DFT results

Crystal & Case & Functional & Remark & (0/−2) transition level below the conduction band [eV] & (0/−2) transition level above the valence band [eV] \\
\hline
interstitial O in amorphous InGaZnO4 & at a site where it rests at charge 0 as a peroxide ion, with O bonded to In at 2.12 Å, In at 2.16 Å, and O bonded to In at 2.11 Å & HISS & a learned potential made the glass; not checked against measurements, and a related check on crystals missed; one site in one model & 1.54 & 1.91 \\